Q: What does r2SCAN+rVV10 give for amorphous Hf53Mg47 oxide (remark: a learned potential made the glass)?
A: The ⟨Z*⟩ of Hf is 4.71 e, the ⟨Z*⟩ of Mg is 2.12 e and the ⟨Z*⟩ of O is -2.28 e.

Q: What does r2SCAN give for Fe₆₉P₂₄B₇ metallic glass (remark: a learned potential made the glass)?
A: The harmonic vibrational heat capacity per unit mass at 500 K is 0.508 J g⁻¹ K⁻¹ and the harmonic vibrational heat capacity per unit mass at 600 K is 0.516 J g⁻¹ K⁻¹.

Task: estimate the r2SCAN+rVV10 result for a-Si₀.₅₉Al₀.₂₅La₀.₁₆O₁.₁₅N₀.₄₃ (remark: a learned potential made the glass).
Answer: minimum thermal conductivity κ_min at 300 K from the Cahill model 1.1 W m-1 K-1, high-temperature amorphous limit of thermal conductivity (Cahill–Pohl) 1.4 W m-1 K-1, longitudinal elastic wave speed 6.41 km s⁻¹ and transverse sound velocity 3.50 km s⁻¹

Task: estimate the r2SCAN+rVV10 result for a-Al₂O₃-Ta₂O₅-ZrO₂ (14.8 mol% ZrO₂ and 13 mol% Ta₂O₅, balance Al₂O₃) (remark: a learned potential made the glass).
Answer: ion-clamped dielectric constant 3.25 and static dielectric constant 11.1

Task: estimate the r2SCAN+rVV10 result for a-Si₀.₂₄C₀.₄₈N₀.₁₁H₀.₁₇ (2.018 g/cc) (remark: a learned potential made the glass).
Answer: harmonic vibrational heat capacity per unit mass at 100 K 0.216 J g⁻¹ K⁻¹, harmonic vibrational heat capacity per unit mass at 150 K 0.390 J g⁻¹ K⁻¹, harmonic vibrational heat capacity per unit mass at 200 K 0.557 J g⁻¹ K⁻¹, harmonic vibrational heat capacity per unit mass at 250 K 0.707 J g⁻¹ K⁻¹, harmonic vibrational heat capacity per unit mass at 300 K 0.838 J g⁻¹ K⁻¹ and harmonic vibrational heat capacity per unit mass at 400 K 1.05 J g⁻¹ K⁻¹

Task: estimate the r2SCAN+rVV10 result for a-Al₀.₇Hf₀.₂₂Si₀.₀₈O₀.₉₃N₀.₄₈ (remark: a learned potential made the glass).
Answer: harmonic vibrational heat capacity per unit mass at 100 K 0.152 J g⁻¹ K⁻¹, harmonic vibrational heat capacity per unit mass at 150 K 0.255 J g⁻¹ K⁻¹, harmonic vibrational heat capacity per unit mass at 200 K 0.346 J g⁻¹ K⁻¹, harmonic vibrational heat capacity per unit mass at 250 K 0.422 J g⁻¹ K⁻¹, harmonic vibrational heat capacity per unit mass at 300 K 0.481 J g⁻¹ K⁻¹ and harmonic vibrational heat capacity per unit mass at 400 K 0.563 J g⁻¹ K⁻¹

Q: What does r2SCAN with HSE06's shift give for a-Sn₀.₅₉In₀.₃₆Zn₀.₀₅O₁.₇₇ (remark: a learned potential made the glass)?
A: The refractive index at 633 nm is 2.101.

Task: estimate the r2SCAN+rVV10 result for a-Se₆₀Ge₂₅Sb₁₅ (remark: a learned potential made the glass; this method failed its lab check; its conductivities tend to be low).
Answer: thermal conductivity (Allen-Feldman, 600 K) 0.160 W m-1 K-1